compound, case, method, on-site IFC of Al (softest axis) [eV/Å²], on-site IFC of Al (intermediate axis) [eV/Å²], on-site force constant of Al along the stiffest direction [eV/Å²]
MgO, "point defect Al(i), defect charge of +1", PBEsol, 20.0, 20.0, 27.1